{"formula": "InGa2P2Sb", "sg": "Imm2", "xc": "SevenNet-0 (machine-learned potential)", "lowest q = 0 optical phonon frequency ν_opt (minus sign if imaginary) [cm^-1]": 50.61}
{"formula": "IrRhNi2Al4", "sg": "P4/mmm", "xc": "GGA-PBEsol", "lowest q = 0 optical phonon frequency ν_opt (minus sign if imaginary) [cm^-1]": 85.81}
{"formula": "BaIrRh2In4", "sg": "R-3m", "xc": "GGA-PBEsol", "lowest q = 0 optical phonon frequency ν_opt (minus sign if imaginary) [cm^-1]": 68.81}
{"formula": "scandium aluminate", "sg": "P21/m", "xc": "MACE-MPA-0 (machine-learned potential)", "lowest q = 0 optical phonon frequency ν_opt (minus sign if imaginary) [cm^-1]": 119.2}
{"formula": "ScFeSi", "sg": "I4/mmm", "xc": "r²SCAN", "lowest q = 0 optical phonon frequency ν_opt (minus sign if imaginary) [cm^-1]": 187.7}
{"formula": "RuIr2Si2", "sg": "P-3m1", "xc": "GGA-PBEsol", "lowest q = 0 optical phonon frequency ν_opt (minus sign if imaginary) [cm^-1]": 123.0}
{"formula": "MgTi2C", "sg": "R-3m", "xc": "GGA-PBEsol", "lowest q = 0 optical phonon frequency ν_opt (minus sign if imaginary) [cm^-1]": 118.6}
{"formula": "Ag5Cu", "sg": "Cm", "xc": "MEAM (force field)", "lowest q = 0 optical phonon frequency ν_opt (minus sign if imaginary) [cm^-1]": 61.34}
{"formula": "Ca8PN4", "sg": "F-43m", "xc": "PET-OMat-S (machine-learned potential)", "lowest q = 0 optical phonon frequency ν_opt (minus sign if imaginary) [cm^-1]": -54.40}
{"formula": "V6Mo", "sg": "R-3", "xc": "GGA-PBEsol", "lowest q = 0 optical phonon frequency ν_opt (minus sign if imaginary) [cm^-1]": 160.9}
{"formula": "BaPtAl2", "sg": "Cmcm", "xc": "PET-OMAD-S (machine-learned potential)", "lowest q = 0 optical phonon frequency ν_opt (minus sign if imaginary) [cm^-1]": 55.08}
{"formula": "Cs4ZnAs2", "sg": "R-3m", "xc": "PET-OMat-S (machine-learned potential)", "lowest q = 0 optical phonon frequency ν_opt (minus sign if imaginary) [cm^-1]": 16.58}